DFT results

At the SOGGA level, a (10-10) slab of Ta4 W5 (No. 164) (15.7 Å film) shows a vacuum work function of 4.14 eV.

At the DFT (PBEsol) level, Al4 Mn1 Ru5 (No. 123) shows a lowest optical phonon frequency at Γ (imaginary shown as negative) of 86.79 cm-1.